Q: What does HISS give for V_O near the nitrided SiO2/polar-face 4H-SiC interface (SiO2/C-face 4H-SiC(000-1) after nitridation, within the amorphous SiO2 layer 5.4 Å from interface 2, bonded neighbors of the site: 2 Si) (remark: one site in one model; the carrier is trapped on other atoms nearby; its rebonding leaves an atom further out short of a bond; the same calculation in HSE06 missed its lab check)?
A: The E_t − E_v (+1/0), 4H-SiC is 2.12 eV.